crystal & case & functional & breaking Si-Cl bond distance at the TS [Å] & absolute value of the transition-state imaginary frequency, frozen slab [cm-1] & net adsorbate charge at the transition state from Bader analysis [e] & zero-point vibrational energy correction to the forward reaction barrier [eV] \\
\hline
SiH$_2$Cl$_2$* dissociation to SiH$_2$Cl* + Cl* on the (110) face of Si-terminated Mo$_3$Si carrying 3.0 CO per nm² & A = 1.35 nm² & rev-vdW-DF2 & 2.73 & 82 & -0.82 & -0.03 \\
SiH$_2$Cl$_2$* dissociation to SiH$_2$Cl* + Cl* on the (111) face of Si-terminated CoSi$_2$ carrying 3.6 CO per nm² & A = 1.12 nm² & rev-vdW-DF2 & 2.25 & 159 & -0.20 & -0.04 \\